Calculated properties

| Compound | Case | Functional | Remark | Initial-state Si 2p binding-energy shift caused by the defect (one atom 0.8 Å from the defect's centre) [eV] | Initial-state O 1s binding-energy shift caused by the defect (mean over 2 atoms 2.0 Å from the defect's centre, the lower in value of 2 sorts there) [eV] | Initial-state O 1s binding-energy shift caused by the defect (one atom 2.0 Å from the defect's centre, the higher in value of 2 sorts there) [eV] | Initial-state Si 2p binding-energy shift caused by the defect (one atom 3.4 Å from the defect's centre) [eV] | Initial-state O 1s binding-energy shift caused by the defect (one atom 3.4 Å from the defect's centre) [eV] | Initial-state Si 2p binding-energy shift caused by the defect (one atom 3.5 Å from the defect's centre) [eV] |
|---|---|---|---|---|---|---|---|---|---|
| SiO2 on Si(001) | Si dangling bond (backed by three O) with added F (charge 0; 2.9 Å into the amorphous SiO2 from the interface; nearest its centre are F at 0.8 Å, Si at 0.8 Å and O at 2.0 Å) in a stack | PBEsol on HSE06 geometries | atoms' shifts narrowly missed their lab check; one small model of the interface | 0.80 | 0.23 | 0.28 | 0.12 | 0.13 | 0.12 |